Crystal, Symmetry, System, Functional, Remark, Result
Sc3TcC4, Immm, -, linear response in r2SCAN, -, electron-phonon coupling constant 0.37
Nb4C3O2, Cm, -, r2SCAN with the coupling to phonons, -, γ (r2SCAN) 9.00 mJ/(mol K²)
GdMn2O5, Pbam, -, hybrid DFT (HSE06), -, calculated band gap E_g 3.0 eV
HfSn4Ta3S8, P63/mmc, (0001) surface, r2SCAN+rVV10, -, surface formation energy 0.5 J/m^2
SrGe3Se4, R3m, -, B3LYP, -, calculated band gap E_g 2.2 eV
Ba2Pd, I4_1/amd, -, DFT (r2SCAN), -, formation energy -0.4 eV/atom
pyrite-type CdO2(100) slab, -, -, DFT (r2SCAN), -, ionization potential 4.8 eV
Sr7CaIr2O12, R32, -, hybrid DFT (HSE06), -, calculated E_g^dir 1.43 eV
Cu2ZnPtO4, Cmmm, temperature: 300, hybrid DFT (HSE06), without scattering by spins, "maximum directional lattice thermal conductivity κ_lat at T = 300 K (BTE with HSE06 force constants) 22.43 W/m·K; average isotopically pure lattice thermal conductivity at 300 K (BTE, HSE06) 17.59 W/m·K; lattice thermal conductivity κ_a at 300 K (Boltzmann transport, HSE06 hybrid functional) 22.43 W/m·K; κ_lat along the b axis at 300 K from the phonon Boltzmann equation in HSE06 17.34 W/m·K; phonon thermal conductivity along c at 300 K from Boltzmann transport calculations with the HSE06 hybrid functional 11.93 W/m·K"
Hf4Zr6Ir9AuGe2Sb8, Cm, -, r2SCAN+rVV10, -, bulk modulus B 166 GPa
cubic NiP2, Pa-3, -, DFT (r2SCAN), -, current spin polarization (I_maj − I_min)/(I_maj + I_min) 0.00 %
TaNb5InSb, Cmmm, -, DFT (r2SCAN), -, shear modulus 45 GPa; elastic modulus 125 GPa